First-principles data

Calculations on an N DB with three Al back bonds near the Al2O3/(0001) Al0.25Ga0.75N interface (1.3 Å from the Al2O3/N-face Al0.25Ga0.75N(000-1) interface (interface 2), on the Al0.25Ga0.75N side) with r²SCAN (remark: one site in one model; the same calculation in HSE06 failed its lab check on Si and SiC) yield a +1/0 trap level above the Al0.25Ga0.75N valence band edge of 0.16 eV and a 0/-1 trap level above the Al0.25Ga0.75N valence band edge of 0.99 eV. With HSE, we obtain for a Ga dangling bond (backed by three N) with Si in place of the Ga near the interface of SiO2 on the polar faces of Al0.25Ga0.75N (0.6 Å into the Al0.25Ga0.75N from interface 1, the metal face, (0001), of Al0.25Ga0.75N against SiO2) (remark: one site in one model; this method missed its lab check) a +1/0 trap level above the Al0.25Ga0.75N valence band edge of 2.91 eV. With r²SCAN, we obtain for an N vacancy near the interface of Si3N4 on the polar faces of Al0.25Ga0.75N (5.3 Å into the amorphous Si3N4 from interface 2, the N face, (000-1), of Al0.25Ga0.75N against Si3N4, at a site bonded to 3 Si) (remark: one site in one model; a metastable level in HSE06; a lower state of another sort isn't counted; the same calculation in HSE06 missed its lab check) a 0/-1 trap level above the Al0.25Ga0.75N valence band edge of 2.37 eV.